SCAN predicts that MgSnGeO3 (Cm) has an electron effective mass of 0.57 m₀.
PBEsol predicts that the neutral O self-interstitial (O_i) in RaHfO3 (Pm-3m) (supercell size: 35 atoms) has a cell spin magnetic moment of 2 μ_B and a largest local spin magnetic moment μ_spin of 0.980 μ_B.
SG4 predicts that a (101)-oriented Sr2PdIn2Sn4 surface (I4/mmm) (22.7-Å-thick slab) has an electronic density of states near the Fermi level (within about 0.2 eV) of 0.448 states/eV per atom.
PBEsol predicts that a Mo dopant on a Ga site (MoGa) in α-GaN (site fraction 1/18) (remark: doubtful: the moment doesn't fit the electron count, so bands are partly filled on this k-mesh) has a cell spin magnetic moment of 1.518 μ_B and a largest local spin magnetic moment μ_spin of 0.815 μ_B.